Ba4 Ca1 Te5 (space group R-3m) by PET-OMat-S (machine-learned potential) => C44 23.14 GPa, ν<sub>H</sub> 0.260, longitudinal wave velocity of the polycrystalline aggregate 3.268 km/s, transverse wave speed c<sub>T</sub> in a polycrystalline solid 1.861 km/s, elastic Debye temperature θ<sub>D</sub> 177.2 K
C2 Ge2 Mn3 Mo1 (space group P3m1) by SevenNet-l3i5 (machine-learned potential) => C44 56.42 GPa, ν<sub>H</sub> 0.378, longitudinal wave velocity of the polycrystalline aggregate 5.445 km/s, transverse wave speed c<sub>T</sub> in a polycrystalline solid 2.413 km/s, elastic Debye temperature θ<sub>D</sub> 357.7 K